the gas-phase dissociation ScCp2(SH)⁺ → ScCp2⁺ + SH
functional: ωB97M-V//ωB97X-D3(BJ)
remark: not checked against measurements
E<sub>diss</sub> at 0 K: 1.08 eV

otherwise H-covered cubic SiC(001)-2×1 (3C polytype), reaction SiH2Cl* + H* → SiH2* + HCl(g) (elimination from an adsorbed fragment; the group's Cl leaves with the other site's H, and its Si atom bonds to that site) at the two atoms of one dimer (Si-SiH2Cl and Si-H), 1.52 nm² cell
functional: r2SCAN+rVV10
remark: other bonds change too
d(Cl–H) at the TS (bond formed): 1.69 Å
TS distance between the two Si atoms that become bonded: 2.43 Å
transition-state interatomic distance of the Si–Cl bond broken in the reaction: 2.97 Å
transition-state interatomic distance of the Si–H bond broken in the reaction: 1.69 Å
lower bound on the magnitude of the imaginary frequency at the transition state: 657 cm-1

wurtzite GaN with Fe on 4.17% of the cation sites, stress-free, one quasi-random Ga46Fe2N48 cell
functional: PBEsol
remark: not checked against measurements
static dielectric constant perpendicular to c at fixed strain: 10.51
static dielectric constant parallel to c at constant strain, ε<sub>∥</sub>^S: 11.65

diffusion of O interstitials along the Σ3 (111) symmetric tilt boundary with [1-10] tilt axis in CsCl-type RhAl
functional: RPBE
remark: not checked against measurements
migration barrier in the easiest direction minus the bulk's, plus the segregation energy: -1.00 eV

(001)-oriented polar orthorhombic HfO<sub>2</sub> (space group Pca2_1) between short-circuited titanium-terminated TiN(111) electrodes, 8 cation planes thick, rock-salt TiN strained to fit the film, abrupt single-domain model, polarization counted from cubic fluorite, with 1/2 F added for each outermost cation at its top interface, at the bottom electrode
functional: r2SCAN+rVV10
remark: this method missed its lab check; includes any change in the interface's bonding
change in electron Schottky barrier height on polarization reversal (P away from minus toward the electrode): -0.18 eV
λ<sub>eff</sub>: -0.016 Å

α-cristobalite SiO<sub>2</sub>(101) surface with 4.9 NH<sub>2</sub> groups per nm², etch step (*O)SiF3 + HF(g) + H2O(g) → *OH + H2O(g) + SiF4(g) (HF breaking the last Si-O back bond, with H2O as the proton's relay; once the site has reacted with 2 HF), 1.63 nm² cell
functional: HSE06-D3(BJ)//r2SCAN+rVV10 with a CCSD(T) cluster correction
remark: not checked against measurements; the surface is metastable, as it has a lower form
reaction energy from separated reactants to separated products: 0.17 eV
E(adsorbed products) − E(separated reactants): -0.64 eV

baddeleyite-type HfO<sub>2</sub>, defect pair of Hf-site Mg and an O vacancy, on the O site with 3 Hf neighbours at a mean 2.08 Å, net spin 0 μB at charge 0 and 1 μB at charge -1, in a metastable form at charge 0
functional: r²SCAN
configuration-coordinate difference ΔQ between the q = 0 and q = -1 equilibrium geometries: 3.26 amu^½ Å
largest shift in atomic position between the relaxed 0 and -1 charge states: 0.16 Å

a-InGaO (In:Ga = 3:1), O vacancy holding one H (charge 0; as H on metal; the missing O was bonded to 2 In and 1 Ga; nearest metals In at 2.0 Å, Ga at 2.2 Å, Ga at 2.9 Å, In at 3.3 Å and In at 3.6 Å)
functional: r²SCAN
remark: not checked against measurements; a learned potential made the glass; it may ionize in a larger cell; this form is never the stable one in HSE06
second-moment width √M<sub>2</sub> of the full In, Ga and H ESR hyperfine envelope: 654.9 mT
residual In, Ga and H hyperfine-induced ESR width without the dominant nucleus (SD of the full spectrum about its centre): 45.7 mT
normalized participation ratio of the spin density (~180-atom cell): 0.033

diamond cubic Si, Al at an interstitial site, charge +2, Td symmetry, atom: the defect's Al, with 10 Si as neighbours
functional: HSE06 at r2SCAN's lattice
Einstein frequency along the stiffest axis (all other atoms fixed, 64-site supercell, single k-point): 275 cm-1

a-InGaO (In:Ga = 2:1), In atom (bonded to 6 O; 3.86 Å from the defect) at interstitial H (charge -1; as a hydroxyl; nearest metals In at 2.5 Å, In at 2.6 Å, In at 2.7 Å, Ga at 2.8 Å and Ga at 3.1 Å)
functional: r²SCAN
remark: such values missed their lab check, which had only other elements; a learned potential made the glass; metals trap two of the electrons, and in HSE06 such forms are almost never as stable as charge +1; includes a lasting rearrangement of the glass
indium-115 quadrupolar coupling C_Q: 203 MHz
quadrupole asymmetry parameter η: 0.43

bare TiN(100), C atom (in C2H6N; bonded to 3 H and N; one of 2 alike) of the adsorbed product of the step Zr(NMe2)4 → Zr(NMe2)3* + NMe2*, coverage 0.86 per nm²
functional: PBEsol ΔSCF on r2SCAN+rVV10 geometries
remark: not checked against measurements; the program warned about the relaxation's electronic state; the product may have lower forms; the hole is probably overscreened in this small cell
core-level C 1s binding-energy shift (relative to C bonded to 3 H and N in gaseous Zr(NMe2)4, a mean over 8 such atoms, after adding the adsorbate-free surface's work function): -1.97 eV

a-GaZnO (Ga:Zn = 2:1), O atom (neighbours Ga at 1.84 Å (which has 4 O), Ga at 1.88 Å (4 O), Ga at 1.92 Å (5 O); 1.85 Å from the defect) at an O vacancy (charge +2; the missing O was bonded to 2 Ga and 1 Zn; nearest metals Ga at 1.9 Å, Ga at 2.2 Å, Zn at 2.5 Å, Ga at 3.4 Å and Ga at 3.5 Å)
functional: LAK ΔSCF on r2SCAN geometries
remark: not checked against measurements; a learned potential made the glass; without the cell's charged background, about 0.2 eV higher per unit of positive charge
O 1s XPS binding energy shift vs. the mean over O atoms in the defect-free film: 1.29 eV

amorphous mixed oxide of indium, gallium and zinc in the atomic proportions 3:1:1, O atom (bonded to 2 In and 1 Zn; 3.47 Å from the defect) at an O vacancy with one H 3.6 Å away (charge -1; as H on metal; the missing O was bonded to 2 In and 1 Zn; the metals nearest to the vacant site are In at 1.6 Å, In at 2.1 Å, In at 2.2 Å, Zn at 2.6 Å and Zn at 3.1 Å)
functional: HSE06 on r2SCAN geometries
remark: such values missed their lab check; a learned potential made the glass; it may ionize in a larger cell; metals trap two of the electrons, and in HSE06 such forms are almost never as stable as charge +1; the sign means little, as η is near 1
¹⁷O NMR quadrupolar coupling parameter C_Q: 3.85 MHz

subsurface interstitial F under the N-terminated ε-TaN(10-11) surface, the most weakly bound atom of an adsorbed layer of 4.8 F atoms/nm² (4 per cell), with the others left on the surface, most stable site up to 2.15 Å deep
functional: rev-vdW-DF2
remark: metastable, as a structure with a displaced host atom lies lower
greatest distance moved by a host atom under the combined influence of the cell's F atoms: 0.22 Å
F-induced host strain energy (supercell total for all F atoms): 1.69 eV

gas-phase dissociative ionization e⁻ + IrCp(NCMe) → Ir(NCMe) + Cp⁺ + 2 e⁻, NCMe: acetonitrile
functional: PBE0-D3(BJ)//ωB97X-D3(BJ)
remark: not checked against measurements
thermodynamic threshold energy at 0 K: 12.98 eV

amorphous mixed oxide of indium, gallium and zinc in the atomic proportions 1:3:6, Zn atom (bonded to 4 O; 2.42 Å from the defect) at interstitial H (charge -1; as a hydroxyl; nearest metals Zn at 2.3 Å, Zn at 2.4 Å, Ga at 2.6 Å, Zn at 2.6 Å and In at 3.0 Å)
functional: HSE06 on r2SCAN geometries
remark: such values missed their lab check; a learned potential made the glass; metals trap two of the electrons, and in HSE06 such forms are almost never as stable as charge +1; includes a lasting rearrangement of the glass
nuclear quadrupole coupling constant C_Q of ⁶⁷Zn: -15.6 MHz

InAl3P4 [P-43m], interstitial Si, an ordered alloy
functional: r2SCAN with HSE06 band edges
remark: a lower state may be missing; a charge may not be stable; the host's gap may be too narrow
E(-/2-) - E<sub>VBM</sub>: 2.39 eV
E<sub>CBM</sub> - E(-/2-): 0.01 eV

hexagonal La<sub>2</sub>O<sub>3</sub> [#164], O-site C, charge 0, spin 1, on the O site with 6 La at a mean 2.73 Å, about C2h symmetry, nucleus: La with 7 O at 2.36 to 2.74 Å, 5.14 Å from the atom with the most spin, mean of 4 alike
functional: r2SCAN on HSE06 geometries
∫(ρ↑ − ρ↓) dV over the atom's Voronoi cell: 0.001 electrons

otherwise clean InP(111)A-2×2, reaction H2(g) + Cl* → H* + HCl(g) (exchange with a surface group; the molecule's H atom bonds to the surface group's Cl atom, and the rest of the molecule stays on the surface) at a surface In atom, a neighbouring P bears H, 1.80 nm² cell
functional: HSE06-D3(BJ)//r2SCAN+rVV10
remark: not checked against measurements
reaction energy from separated reactants to separated products: 1.30 eV

a-InZnO (In:Zn = 1:1), In atom (bonded to 6 O and 1 H; to 6 O without the defect; 2.04 Å from the defect) at interstitial H (charge -1; as H on metal; nearest metals Zn at 1.6 Å, In at 2.0 Å, In at 2.7 Å, Zn at 2.7 Å and Zn at 2.8 Å)
functional: LAK on r2SCAN geometries
remark: such values missed their lab check, which had only other elements; a learned potential made the glass; usually not the lowest form at this charge; includes a lasting rearrangement of the glass
indium-115 quadrupolar coupling C_Q: -114 MHz

Ni<sub>2</sub>Al<sub>3</sub> [#164], Al-site Au, the lowest of the inequivalent sites, rich limits set by the pure elements or spontaneous vacancies, ignoring other compounds
functional: PBEsol on r2SCAN geometries
remark: not checked against measurements
Au impurity formation energy in the Ni-rich limit, referenced to bulk Au: -0.07 eV
Au impurity formation energy in the Al-rich limit, referenced to bulk Au: 0.97 eV

monolayer hexagonal BN (h-BN), freestanding, one impact of a neutral 50 eV Ar atom, incident at 30° from the normal, on a line that passes 1.61 Å from B at the top and 0.39 Å from N at the top, slab at 0 K
functional: r2SCAN+rVV10 on r2SCAN geometries
remark: not checked against measurements; one trajectory, not a mean
total-energy difference, final state (relaxed slab, departed species at rest) minus initial state (undisturbed slab, free projectile): 12.74 eV

fluorinated α-Al2O3(0001), with 5.1 terminal F and 5.1 bridging F per nm², etch step *AlF + *O + HF(g) → *AlF-F + *O-H (HF splitting its H-F bond), at a site with one Al that starts bonded to O at 1.78, O at 1.80, O at 1.88, O at 1.92, O at 1.97 and F at 1.89 Å, 1.37 nm² cell
functional: r2SCAN+rVV10
remark: not checked against measurements
reactant adsorption energy (negative if bound): -0.92 eV

Pd ad-cluster of 6 atoms on Pt(111), lowest form found, unreacted with the surface
functional: PBEsol
remark: the same calculation in r2SCAN+rVV10 missed its lab check
cluster binding energy per atom vs. separated adatoms on the surface (positive = bound): 0.34 eV
energy cost of splitting off one atom as an isolated adatom: 0.54 eV
formation energy per metal atom (reference: bulk metal): 0.44 eV
binding energy per atom relative to free atoms (positive = bound): 4.01 eV
energy cost of dividing into two surface-bound clusters with 4 and 2 atoms: 0.84 eV
energy cost of dividing into two surface-bound clusters with 3 and 3 atoms: 0.84 eV